Within HSE06, In2O (P-3m1) is found to have a density of states within about 0.2 eV of the Fermi energy of 0.145 states/eV per atom.